Computed values

clean GaAs (111)B substrate with the (2×2) surface structure, neutral S atom on As's site, surface supercell of 1.66 nm² by rev-vdW-DF2//r²SCAN+rVV10 (remark: r2SCAN+rVV10 missed its lab check) -> segregation energy from the fifth atomic layer to a threefold site in the top atomic layer (negative if favorable) -0.39 eV